DFT results

Al<sub>5</sub>Mo [P6<sub>3</sub>22, #182], W<sub>Al</sub> center (site 3 of 3), 1/30 substitution; r²SCAN; substitution energy 1.32 eV
γ′-trinickel aluminide, Vac<sub>Ni</sub><sup>0</sup> center, supercell size: 32 atoms; r²SCAN; average outward breathing displacement of the defect's nearest neighbours -0.019 Å; max. displacement of host atoms 0.048 Å
MgCdGa7 [Imm2]; WC (remark: doubtful: it includes the strain energy of another functional's geometry); alloy formation enthalpy from the I4/mmm parent compounds MgCd<sub>8</sub> and MgGa<sub>8</sub> 8.745 meV per atom
Ge<sub>8</sub>SSe<sub>3</sub>Te<sub>4</sub> [Pm, #6], P<sub>Te</sub> center (site 4 of 4), 1/8 substitution; LDA (remark: doubtful: it includes the strain energy of another functional's geometry); substitution energy 0.48 eV
(1 0 0)-oriented TaHfC<sub>2</sub> surface [P4/nmm, #129], thickness t = 9.6 Å; HSE03; theoretical band gap 0.00 eV
Cu<sub>3</sub>Au<sub>4</sub>Ni [Pmmm, #47], Vac<sub>Ni</sub><sup>0</sup> center, supercell size: 32 atoms; HSE06; density of states N(E) averaged over approximately E<sub>F</sub> ± 0.4 eV 0.255 states/eV per atom
Ni<sub>2</sub>PtRh<sub>2</sub>Co<sub>3</sub> [Cm, #8]; PBEsol; magnetization M 0.99 Bohr magnetons per atom
Ni<sub>2</sub>SrGe [P6<sub>3</sub>/mmc, #194], Cu<sub>Ni</sub> center, 1/16 substitution; HSE12s; density of states N(E) averaged over approximately E<sub>F</sub> ± 0.4 eV 0.423 states/eV per atom